First-principles data

formula	symmetry	system	method	remark	result
BaLaZn2Sn2	#164	in the BaSrZn2Sn2 lattice	DFT-HSE06	-	mean density of states in a window of roughly ±0.2 eV centred on E_F 0.395 states/eV per atom
SrAu2AlSn	#44	-	DFT-HSE06	-	mean density of states in a window of roughly ±0.2 eV centred on E_F 0.416 states/eV per atom
Pt8NiPd	#83	-	DFT-r2SCAN	doubtful: the run may have ended in a false, metastable or unconverged electronic or spin state	mean density of states in a window of roughly ±0.2 eV centred on E_F 1.366 states/eV per atom; electron spin polarization in an energy window around E_F -22.11 %; highest spin moment of any atom 1.060 μ_B
CdSn4Se4Te	#44	in the CdZn4Se4Te lattice	DFT-HSE06	-	mean density of states in a window of roughly ±0.2 eV centred on E_F 0.349 states/eV per atom